Computed values

[HSE06 on r2SCAN geometries] a-In–Ga–Zn–O with cation ratio In:Ga:Zn = 4:2:3, Ga atom (neighbours O at 1.86, 1.87 and 1.88 Å; H at 1.56 Å; nearest metal In at 3.07 Å; 1.56 Å from the defect) at an O vacancy holding two H (charge 0; as two H on metals; the missing O was bonded to 2 In and 2 Ga; nearest metals Ga at 1.7 Å, Ga at 2.2 Å, In at 2.4 Å, In at 2.4 Å and Zn at 3.6 Å) (remark: such values missed their lab check; a learned potential made the glass; the sign means little, as η is near 1): ⁷¹Ga C_Q = -19.5 MHz, quadrupole asymmetry parameter η = 0.97
[r²SCAN] GaN in P6_3mc, ordered alloy with Sc substituting for 1 of 2 Ga atoms, wurtzite structure, neutral GaScN2 cell of symmetry P3m1, Sc fills whole (0001) planes, in shear on (10-10) along [-12-10], other stresses relaxed: separation of the gallium–nitrogen neighbours most extended by the load when sheared to 0% strain = 2.020 Å, separation of the gallium–nitrogen neighbours most extended by the load when sheared to 1.4% strain = 2.027 Å, separation of the gallium–nitrogen neighbours most extended by the load when sheared to 3.5% strain = 2.035 Å, separation of the gallium–nitrogen neighbours most extended by the load when sheared to 7% strain = 2.050 Å, separation of the gallium–nitrogen neighbours most extended by the load when sheared to 10.5% strain = 2.064 Å, separation of the gallium–nitrogen neighbours most extended by the load when sheared to 14% strain = 2.078 Å
[rev-vdW-DF2] a parallel bilayer of PtSe2 on GaSe in AbbA CaB stacking, sites lettered from the bottom, anions in capitals, strained to a common lattice (remark: not checked against measurements; sensitive to the choice of valence shells): stacking energy ΔE referenced to AbbA BcA = -1.24 meV per unit cell, van der Waals gap (distance between facing atomic planes) = 3.061 Å
[scalar-relativistic Hartree-Fock] neutral Br atom interacting with a neutral Ba atom in vacuum, lowest electronic state found, spin-unrestricted (remark: unlike r2SCAN's): 2M_S at R = 0.6 Å = 7, 2M_S at R = 0.7 Å = 3, 2M_S at R = 1 Å = 3, 2M_S at R = 1.1 Å = 3
[ωB97M-V//ωB97X-D3(BJ)] gaseous GeMe2I, name: iododimethylgermanium (remark: not checked against measurements; probably a little low, as the bonds to iodine come out too short): vertical electron affinity EA_v = 1.37 eV, anion VDE = 2.78 eV
[transition-state theory on optB88-vdW//r2SCAN+rVV10] pristine Ru(0001), reaction Hf(MeCp)2Me(OMe) → Hf(MeCp)2(OMe)* + Me* (Hf(MeCp)2Me(OMe) = methoxo(methyl)bis(methylcyclopentadienyl)hafnium) at a full inhibitor layer of butylphosphonic acid (bound by BuPO3H2 → PC4H10O3* + ½ H2; 5.7 per nm²), less one molecule per cell,, 1.57 nm² cell, gas at 10 Pa (remark: not checked against measurements; a surface atom is drawn up, over an unknown barrier; from a constrained structure, not a true saddle; its electronic state is in doubt; the final products' energy is unknown; the reference layer relaxed to a lower form; with estimated vibrations): log10(r_net / s⁻¹) per site at 150 °C, competing reactions neglected = -81.3, log10(r_net / s⁻¹) per site at 250 °C, competing reactions neglected = -66.7, log10(r_net / s⁻¹) per site at 350 °C, competing reactions neglected = -56.7
[RPBE//rev-vdW-DF2] an adlayer of NbCp on Si-terminated NbSi2(10-12), 2.05 nm² cell (remark: not checked against measurements; the surface itself rearranges; lies above a mixture of thinner and denser layers in rev-vdW-DF2): average formation energy per adsorbate with respect to solid Nb, CH4 gas and H2 gas, 4.4 adsorbates/nm² = 6.39 eV
[HSE06] monoclinic HfO2, Mg at the Hf position adjacent to H at an interstitial site, charge 0, spin 1/2, about C1 symmetry, nucleus: O with 3 Hf at 2.08 to 2.15 Å and 1 O at 2.34 Å, 2.34 Å from the atom with the most spin (remark: this charge is never the stable one): ¹⁷O isotropic hyperfine coupling constant = -40.7 MHz, uniaxial hyperfine constant b of the oxygen-17 nucleus (A∥ = a + 2b) = -39.0 MHz, oxygen-17 quadrupole coupling constant (QCC) = -3.33 MHz, η = 0.37, N↑ − N↓ in the atom's Voronoi cell = 0.234 electrons, PAW-sphere s spin population of the atom = 0.007 electrons
[r²SCAN] Sb-doped Si3Ge (P-4m2, 6.25% of Ge sites substituted, 7.5×10²⁰ cm⁻³), ordered alloy, periodic array of neutral dopants, at the undoped r2SCAN lattice, no spin-orbit coupling (remark: the same calculation in HSE06 missed its lab check): calculated doping-induced change in the separation of the host-like conduction and valence band edges = -0.065 eV
[ωB97M-V//ωB97X-D3(BJ)] ion-pair production in the gas phase (e + MgH(OH) → Mg(OH)⁺ + H⁻ + e) (remark: not checked against measurements): reaction threshold energy from thermochemistry at 0 K = 9.65 eV
[ωB97M-V//r2SCAN+rVV10] amorphous SiO2 with 4.1 OH/nm², reaction [C2H3O2]* + Mo(CO)6 → [C2H3O2]Mo(CO)5* + CO at a full inhibitor layer of acetic acid (bound by AcOH + OH* → C2H3O2* + H2O; 3.4 per nm²), less one molecule per cell,, 1.45 nm² cell (remark: not checked against measurements; one patch of a glass that a learned potential made; the slab has a lower form): ΔETS (vs. separated reactants) = 0.76 eV, barrier height measured from the adsorbed state = 1.44 eV, ΔE_rxn (separated reactants → adsorbed products) = 0.14 eV, energy of the separated products relative to the separated reactants = 0.33 eV
[DD-RSH-CAM] ζ-Nb2O5, Hf at the Nb position (remark: this method missed its lab check on levels): emission bandwidth at 300 K for electron capture by a center of charge 0 = 0.80 eV